Within DD-PBE0 on HSE06 geometries, mercury replacing silicon in 4H-silicon carbide (4H polytype, charge 0, spin 1, on the hexagonal site of Si, about Cs symmetry, nucleus: Si with 4 C at 1.84 to 1.88 Å, 1.84 Å from the atom with the most spin) (remark: the isotropic part lacks core polarization) is found to have an isotropic hyperfine constant a(²⁹Si) of 10.2 MHz and an anisotropic part b of the silicon-29 hyperfine interaction (where A∥ = a + 2b) of 0.15 MHz.
Cobalt in an interstitial position neighboring zinc at a substitutional site in silicon (Si) (charge 0, spin 1/2, about Cs symmetry, nucleus: Si with 4 Si at 2.36 to 2.39 Å and 1 Co at 2.81 Å, 2.81 Å from the atom with the most spin, mean of 2 alike) was studied in HSE06 hybrid DFT (remark: the ground state is unsure; may be spin-contaminated; the isotropic part lacks core polarization), where its isotropic hyperfine constant a(²⁹Si) equals -21.8 MHz and its anisotropic part b of the silicon-29 hyperfine interaction (where A∥ = a + 2b) equals 1.98 MHz.